Calculated properties

Within optB88-vdW, the (100) surface of IrIn5 in I4/mcm (10.6 Å film) is found to have a theoretical bandgap of 0.0 eV.

The (10-11) surface plane of SrAg2Te2 in P-3m1, trigonal (14.2-Å-thick slab) was studied in HISS, where its theoretical bandgap equals 2.3 eV.

The (110) surface plane of FeIr2Ni8 in C2/m, monoclinic (10.3-Å-thick slab) was studied in HSE, where its theoretical bandgap equals 0.0 eV.

Within HSE12s, the (101) surface of Co2CuAl3 in P4/mmm (8.1 Å film) is found to have a theoretical bandgap of 0.0 eV.

NaLiNiO2 in P3m1, trigonal was studied in TASK, where its theoretical bandgap equals 0.0 eV.

Within HSE12, CsNa2CuS2 in I4/mmm, tetragonal is found to have a theoretical bandgap of 3.6 eV.

The (010) surface of Sc6O5 in C2/m (14.1 Å film) was studied in GGA-PBEsol, where its theoretical bandgap equals 0.0 eV.

The (001) surface plane of In2GaAlSe6 in C2/c, monoclinic (5.3-Å-thick slab) was studied in HISS, where its theoretical bandgap equals 2.8 eV.

Within mBEEF, Ag12Sn2BiSb in I4/mmm, tetragonal is found to have a theoretical bandgap of 0.0 eV.

The (11-20) surface of SrCaNiZn in R3m (4.2 Å film) was studied in HISS, where its theoretical bandgap equals 0.0 eV.

Within HSE, the (001) surface plane of Co2PtNi8 in C2/m, monoclinic (10.7-Å-thick slab) is found to have a theoretical bandgap of 0.0 eV.

Within HSE, a slab model of the (100) surface of MgLa2P2 (thickness ≈ 12 Å, indices referred to the ordered cell, Sm substituted for the outermost La) is found to have a theoretical bandgap of 0.0 eV.

Within HSE, the (110) surface plane of WCo3Al2 in P4/mmm, tetragonal (7.7-Å-thick slab) is found to have a theoretical bandgap of 0.0 eV.

CsBrClF in P63mc was studied in DD-PBE0, where its theoretical bandgap equals 6.8 eV.

The (100) surface plane of Zr2IrZn in P21/m, monoclinic (10.1-Å-thick slab) was studied in SG4, where its theoretical bandgap equals 0.0 eV.

Within HSE, the (010) surface plane of Ba3Ga2Ge2 in Immm, orthorhombic (7.5-Å-thick slab) is found to have a theoretical bandgap of 0.0 eV.